First-principles data

Within r2SCAN with HSE06 band edges, a Mg atom occupying a Cu lattice site in enargite-type Cu3PS4 (Wyckoff position 2a at (0, 0.15, 0), chemical potentials most favourable to the defect) (remark: further charges may be stable) is found to have a defect formation energy ΔH_D,q (q = +1, E_F = E_V) of 0.13 eV, a defect formation energy ΔH_D,q (q = 0, E_F = E_V) of 2.10 eV and a defect formation energy ΔH_D,q (q = -1, E_F = E_V) of 3.87 eV.
Within r2SCAN with HSE06 band edges, Se vacancy in ZnAlAsSe (space group R3m) (remark: further charges may be stable) is found to have a 0–0 transition energy for electron capture starting from charge state +2 of 1.25 eV, a d_FC (electron capture, initial charge state +2) of 0.65 eV, an average phonon energy ⟨ħω⟩ for electron trapping at a defect of charge +2 of 15 meV, a lower-bound estimate of the Huang–Rhys parameter S for electron trapping in charge state +2 of 43.5, a classical electron capture barrier for charge state +2 of 0.14 eV and an E_em (radiative e⁻ capture, initial charge +2) of 0.61 eV.
an Y2Mg3Ag2(31-1) slab (space group C2/m) (outermost layer Ag, subsurface Y) was studied in r2SCAN, where its change in distance of the outermost Ag atoms from the slab midplane on relaxation equals -0.05 Å.
a Ca5Ga2Sb6(010) slab (space group Pbam) (outermost layer a half-occupied layer of Ca, subsurface Ca and Sb) was studied in r2SCAN+rVV10, where its change in distance of the outermost Ca atoms from the slab midplane on relaxation equals -0.29 Å.
Within DD-RSH-CAM, F on Se's site in In4Se3 (space group Pnnm) (site 4g at 0.34 0.42 0) is found to have a (+1/0) defect level above the top of the valence band of 0.59 eV and a (+1/0) defect level below the bottom of the conduction band of 0.00 eV.
a MnNi5(001) slab (space group Cmmm) (outermost layer MnNi2, subsurface 3 Ni and, on the other side, outermost layer 3 Ni, subsurface MnNi2) was studied in r2SCAN, where its average surface energy equals 2.50 J/m² and its mean tensile surface stress averaged over in-plane directions equals 1.8 N/m.
Ge vacancy in Sr2GeO4 (space group Fddd) (in the growth that favours it most) was studied in r2SCAN with HSE06 band edges (remark: further charges may be stable), where its defect formation energy ΔH_D,q (q = +3, E_F = E_V) equals 0.81 eV, its defect formation energy ΔH_D,q (q = +2, E_F = E_V) equals 1.27 eV, its defect formation energy ΔH_D,q (q = +1, E_F = E_V) equals 2.53 eV, its defect formation energy ΔH_D,q (q = 0, E_F = E_V) equals 4.83 eV, its defect formation energy ΔH_D,q (q = -1, E_F = E_V) equals 8.12 eV and its defect formation energy ΔH_D,q (q = -2, E_F = E_V) equals 11.23 eV.
Within r2SCAN, an AgPdF6(100) slab (space group P-1) (outermost layer F, subsurface 2 F) is found to have a sphere-integrated magnetic moment of the topmost silver atoms of 0.53 μ_B.